First-principles data

Y2SeS2 [Immm]; r2SCAN+rVV10; linear pressure coefficient of E<sub>g</sub> -74.4 meV/GPa; calculated V(dE_g/dV) 3.94 eV; calculated dE_g^dir/d ln V 2.17 eV; bulk modulus 53.0 GPa